Calculated properties

* IrSi2, (111) film, about 10 Å thick, with Al for the outermost Si: DFT-LDA D(E) averaged from about 0.2 eV below to about 0.2 eV above E_F 0.434 states/eV per atom